r²SCAN with HSE06 band edges run on monoclinic Rb4ThMo4O16 [C2/c, monoclinic], Va(O), 8f (0.18, 0.29, 0.08), growth conditions giving the lowest defect formation energy (remark: further charges may be stable) finished: charge-state +2 formation energy (EF at the VB maximum) = -4.54 eV, charge-state +1 formation energy (EF at the VB maximum) = -1.43 eV, charge-state 0 formation energy (EF at the VB maximum) = 2.70 eV